First-principles data

[r²SCAN] YAcOs4P4 (space group P4/mmm): ΔE_f = -0.9 eV/atom